Formula  System  Functional  Remark  ¹⁷O quadrupolar coupling constant C_Q [MHz]
amorphous InGaZnO₄ (a-InGaZnO₄)  O atom (bonded to 1 In, 2 Ga and 1 Zn; 3.01 Å from the defect) at an O vacancy holding one H (charge -1; as H on metal; the missing O was bonded to 1 In and 3 Zn; nearest metals In at 1.4 Å, Zn at 2.2 Å, Zn at 2.4 Å, Zn at 3.0 Å and In at 3.2 Å)  HSE06 on r2SCAN geometries  such values missed their lab check; a learned potential made the glass; metals trap two of the electrons, and in HSE06 such forms are almost never as stable as charge +1; includes a lasting rearrangement of the glass  -1.52